Compound & Symmetry & Method & Result \\
\hline
SrGaUO5 (strontium gallium uranium oxide) & C2/c & r²SCAN+U & electron effective mass along c 1.4 m0; electron effective mass along [010] 16 m0; effective electron mass along a* 37 m0 \\
KCeVS4 (potassium cerium vanadium sulfide) & P21/m & r²SCAN+rVV10 & m(Ce) 0.96 Bohr magnetons; m(V) 0.89 Bohr magnetons \\